Simulation summary

Within HSE06, RuPdSi$_4$ (R$\bar{3}$m) is found to have a computed E$_{gap}$ of 0.0 eV.